{"compound": "As4SeS3Br4", "space_group": "Cm", "method": "r2SCAN+D3(BJ)", "remark": "doubtful: the cell and its end members may not have kept one structure", "energy of mixing ΔE_mix (reference states: AsSeBr and AsSBr, both in space group P21/m) [meV atom⁻¹]": -2.037}